1. Sr(OH)2 (Imm2, #44): r2SCAN+rVV10 computed least direct gap 3.90 eV
2. Cs2Pt4Cd3 (Ibam, #72): HSE06 computed band gap 0.00 eV